Computed values

Pt2SSe3 (space group Pm), sheet, 2 layers | r²SCAN+D3(BJ) (remark: doubtful) | valence band maximum below the vacuum level 5.70 eV
AlGa$_3$As$_3$Sb (space group Cm), (010) slab, thickness t = 8.2 Å | rSCAN | valence band maximum below the vacuum level 5.24 eV
ZnSiN$_2$ (zinc silicon nitride) (space group P3m1), (11-20) slab, thickness t = 4.6 Å | PBE | valence band maximum below the vacuum level 5.59 eV
chalcopyrite lithium indium diselenide, (110) slab, thickness t = 6.3 Å | PBEsol | valence band maximum below the vacuum level 5.75 eV
anatase HfO2 (space group I41/amd), (100) surface, 8.0 Å film | r²SCAN | valence band maximum below the vacuum level 7.00 eV
ZrSSe, sheet | RPBE (remark: doubtful) | valence band maximum below the vacuum level 5.76 eV
alpha-quartz silica, (0001) slab, thickness t = 9.1 Å | HSE06@PBE | valence band maximum below the vacuum level 9.76 eV [lab value: SiO2 (amorphous): ionisation energy 9.4 eV]
WAsBr (space group P6$_3$mc), sheet, 1-layer slab | rev-vdW-DF2 (remark: doubtful) | valence band maximum below the vacuum level 6.08 eV
AlGaNAs (space group R3m), (11-20) slab, thickness t = 7.1 Å | r²SCAN+D3(BJ) | valence band maximum below the vacuum level 5.17 eV
Na$_3$AsS$_4$ (sodium thioarsenate) (space group P-42$_1$c), (001) slab, thickness t = 7.2 Å | PBE | valence band maximum below the vacuum level 6.23 eV
PtZrS$_2$Se$_2$ (space group Pm), sheet, 2L | HSE06@PBE (remark: doubtful) | valence band maximum below the vacuum level 6.25 eV
Na2ReIBr5, sheet | PBEsol | valence band maximum below the vacuum level 6.13 eV
Sc$_2$Te$_3$ (scandium(III) telluride), sheet | PBEsol | valence band maximum below the vacuum level 5.21 eV
AlIn$_2$Cu$_3$O$_6$ (space group C2/m), (100) slab, thickness t = 5.1 Å | RPBE | valence band maximum below the vacuum level 5.22 eV
ZrHf$_2$S$_4$Te$_2$, neutral Hf-site vacancy ($\mathrm{V_{Hf}}$) in a sheet, 36-atom supercell | PBE | valence band maximum below the vacuum level 5.69 eV
ordered In$_{0.5}$Ga$_{0.5}$N (space group Pmc2$_1$), (010) slab, thickness t = 17.5 Å | PBE | valence band maximum below the vacuum level 4.95 eV